First-principles data

crystal & space group & system & theory & remark & result \\
\hline
zinc-blende SiGe & No. 216 & H at an interstitial site adjacent to a Si-site vacancy, an ordered alloy, charge -3, atom: Si with 4 Ge at 2.40 to 2.42 Å, 3.8 Å from the defect & r2SCAN ΔSCF & such values missed their lab check; one k-point can split like atoms by about 0.3 eV; the frozen core may make Si's shifts 10 to 20% too large & core-level Si 2p binding-energy shift (relative to the perfect crystal) -0.92 eV; initial-state part of the Si 2p shift (relative to the perfect crystal) -0.90 eV; final-state (screening) part of the Si 2p shift (relative to the perfect crystal) -0.02 eV \\
iodine loss from adsorbed SiI$_{2}$CH$_{2}$CHCH$_{2}$ (SiI$_{2}$CH$_{2}$CHCH$_{2}$* → SiICH$_{2}$CHCH$_{2}$* + I*) on the Ni/Si-terminated NiSi(010) slab with bulk axes b < a < c & - & - & rev-vdW-DF2 & this method missed its lab check & activation barrier from the adsorbed reactant 0.19 eV \\
the gas-phase ion-pair formation e⁻ + AlFBr2 → AlBr2⁺ + F⁻ + e⁻ & - & - & PBE0-D3(BJ)//ωB97X-D3(BJ) & not checked against measurements & thermochemical threshold energy at 0 K 10.68 eV \\
Bi1 Zr1 & No. 63 & crystal structure from r²SCAN, cell edges a, b, c in order of increasing length & LAK & - & ballistic conductance per area (across the (001) plane) 0.275 ×10¹⁵ S/m²; ballistic conductance per area (across the (100) plane) 0.248 ×10¹⁵ S/m²; ballistic conductance per area (across the (010) plane) 0.206 ×10¹⁵ S/m²; ballistic conductance per area (across the (110) plane) 0.243 ×10¹⁵ S/m²; ballistic conductance per area (across the (101) plane) 0.250 ×10¹⁵ S/m²; ballistic conductance per area (across the (011) plane) 0.238 ×10¹⁵ S/m² \\
S_Rh in Rh(111) (site depth 4.3 Å) & - & - & rev-vdW-DF2 & - & height of S above the clean surface's top atoms -4.33 Å; displacement of S from the lattice site 0.54 Å; distance from S to the nearest Rh 2.27 Å; Bader charge of S -0.25 e; largest displacement of a host atom 0.12 Å \\
adlayer of dmbd on Ru(0001) & - & 1.59 nm² cell, dmbd: 2,3-dimethylbutadiene & RPBE//rev-vdW-DF2 & not checked against measurements; a forced packing, past saturation & mean adsorption energy per adsorbate (negative if bound) (3.8 per nm²) 0.90 eV; mean adsorption energy per adsorbate (negative if bound) (4.4 per nm²) 1.61 eV \\
a-HfO$_{2}$ with a surface OH coverage of 6.7 per nm² & - & HfI4 adsorbed on a full inhibitor layer of acetic acid (bound by AcOH + OH* → C2H3O2* + H2O; 6.7 per nm²), lateral cell area 1.19 nm², under 10 Pa of gas & transition-state theory on ωB97M-V//r2SCAN+rVV10 & not checked against measurements; one patch of a glass that a learned potential made; with estimated vibrations & log10 of the equilibrium fractional coverage by the intact molecule, ignoring reactions (250 °C) 0.0 \\
reaction Al(CH3CH(CH2)CH3)2(CH3)* → Al(CH3CH(CH2)CH3)(CH3)* + CH3CH(CH2)CH3* on Al-terminated Al3Ti(110) & - & - & RPBE//rev-vdW-DF2 & this method puts whole depositions too far uphill & reaction energy (each species adsorbed separately) -0.57 eV \\
reaction Ni(NH$_{2}$)⁺(g) → Ni⁺(g) + NH$_{2}$(g) & - & - & ωB97M-V//ωB97X-D3(BJ) & not checked against measurements; the double hybrid and the other functionals disagree & dissociation energy at 0 K 2.77 eV \\
BHBr on Mo(321) & - & - & optB88-vdW//rev-vdW-DF2 & the same calculation in rev-vdW-DF2 missed its lab check; some starts fell apart, so it may be short-lived & formation energy (against BH3(g), HBr(g) and H2(g)) -2.83 eV \\
Zr-substituted brookite TiO$_{2}$ (5 Zr replacing Ti per 8 formula units) & - & one quasirandom arrangement, vanishing stress tensor, sp. gr. P1 & HSE06 on r2SCAN+rVV10 geometries & not checked against measurements; the brookite cell's phonons weren't tested & calculated band gap 4.53 eV \\
AlN(10$\bar{1}$0) with 1 ML NH$_{2}$ atop surface Al and 1 ML H atop surface N (one per site) & - & band of the bend of NH bonded to Al and Hf (the lower in wavenumber of 2 such; one mode per cell) at the reacting site after the step N-H* + HfCl4 → N-HfCl3* + HCl, cell covering 0.9 square nanometres & DFT (PBEsol) & not checked against measurements; the product may have lower forms & infrared intensity (per cell, field normal to the surface) 0.0 km/mol \\